r2SCAN molecular dynamics run on reconstructed bare monoclinic HfO2(001) with O then replaced by S at 11.4 per nm², recoil ejection of S from the surface, kick along the outward normal to the S atom, which has 6 S-Hf bonds to the surface and lies 1.84 Å below the highest atom, 1.06 nm² cell at 0 K, one trajectory after a recoil of 10.09 eV finished: force on S at 72.79 fs (positive back toward the surface) = 1.25 eV/Å, force on S at 96.79 fs (positive back toward the surface) = 0.62 eV/Å, force on S at 129.79 fs (positive back toward the surface) = 0.23 eV/Å, force on S at 171.79 fs (positive back toward the surface) = 0.10 eV/Å